Simulation summary

Formula; Symmetry; Functional; Average Sn-site bond length (4 nearest neighbors) [angstrom]
Cu2HgSnSTe2Se; Cm, #8; r²SCAN; 2.661
SnSi2; C2/m, #12; r²SCAN; 2.643
Sn2Cd2Se3Te; Pm, #6; GGA-PBEsol; 2.828
SnZn3Se2STe; Cm, #8; HSE; 2.846
SnSi5; P2/m; r²SCAN; 2.592